DFT results

Within DFT-r2SCAN, Mg3RhAu2Ga3 (space group P-62m) is found to have a shear modulus of 34.4 GPa, a Young's modulus of 91.8 GPa, a Poisson ratio of 0.33, a density of 8.52 g/cm³, a hydrostatic bulk modulus of 84.6 GPa and a universal anisotropy index of 1.6.

TaNb2Ru (space group F-43m) was studied in DFT-r2SCAN, where its shear modulus equals 92.1 GPa, its Young's modulus equals 243 GPa, its Poisson ratio equals 0.32, its density equals 11.7 g/cm³, its hydrostatic bulk modulus equals 225 GPa and its universal anisotropy index equals 0.36.

Within r2SCAN+rVV10, trigonal NiCr₂Te₆ (space group P3̄1m, #162) is found to have a shear modulus of 10.8 GPa, a Young's modulus of 29.5 GPa, a Poisson ratio of 0.37, a density of 6.73 g/cm³, a hydrostatic bulk modulus of 34.4 GPa and a universal anisotropy index of 2.3.

rhombohedral VFeCo₄Ga₂ (space group R3̄m, #166) was studied in DFT-r2SCAN, where its shear modulus equals 102 GPa, its Young's modulus equals 261 GPa, its Poisson ratio equals 0.28, its density equals 8.58 g/cm³, its hydrostatic bulk modulus equals 196 GPa and its universal anisotropy index equals 1.1.

Within DFT-r2SCAN, monoclinic SrNb₄O₈ (space group Cm, #8) is found to have a shear modulus of 97.9 GPa, a Young's modulus of 246 GPa, a Poisson ratio of 0.25, a density of 5.93 g/cm³, a hydrostatic bulk modulus of 163 GPa and a universal anisotropy index of 0.23.

Within r2SCAN+rVV10, monoclinic Sr₆Bi₂AsP (space group P2₁/c, #14) is found to have a shear modulus of 17.2 GPa, a Young's modulus of 44.0 GPa, a Poisson ratio of 0.28, a density of 4.64 g/cm³, a hydrostatic bulk modulus of 33.4 GPa and a universal anisotropy index of 0.22.

tetragonal MgZr₂Co₃ (space group P4/mmm, #123) was studied in DFT-r2SCAN, where its shear modulus equals 64.6 GPa, its Young's modulus equals 161 GPa, its Poisson ratio equals 0.24, its density equals 6.68 g/cm³, its hydrostatic bulk modulus equals 104 GPa and its universal anisotropy index equals 0.06.

Within r2SCAN+U, trigonal Ba₃Nb₂VO₉ (space group P3̄m1, #164) is found to have a shear modulus of 95.7 GPa, a Young's modulus of 236 GPa, a Poisson ratio of 0.23, a density of 6.42 g/cm³, a hydrostatic bulk modulus of 146 GPa and a universal anisotropy index of 0.00.

trigonal La₃Se₂S (space group P3̄m1, #164) was studied in r2SCAN+rVV10, where its shear modulus equals 37.0 GPa, its Young's modulus equals 96.1 GPa, its Poisson ratio equals 0.30, its density equals 6.19 g/cm³, its hydrostatic bulk modulus equals 79.5 GPa and its universal anisotropy index equals 3.3.

rhombohedral RbScS₂ (space group R3̄m, #166) was studied in DFT-r2SCAN, where its shear modulus equals 32.8 GPa, its Young's modulus equals 81.4 GPa, its Poisson ratio equals 0.24, its density equals 3.32 g/cm³, its hydrostatic bulk modulus equals 52.2 GPa and its universal anisotropy index equals 0.48.

tetragonal SmCr₂Si₂ (space group I4/mmm, #139) was studied in DFT-r2SCAN, where its shear modulus equals 71.4 GPa, its Young's modulus equals 173 GPa, its Poisson ratio equals 0.21, its density equals 5.89 g/cm³, its hydrostatic bulk modulus equals 98.8 GPa and its universal anisotropy index equals 0.39.

Within DFT-r2SCAN, Cs3B6H12S4Br (space group P63mc) is found to have a shear modulus of 8.4 GPa, a Young's modulus of 20.7 GPa, a Poisson ratio of 0.24, a density of 2.73 g/cm³, a hydrostatic bulk modulus of 13.1 GPa and a universal anisotropy index of 0.06.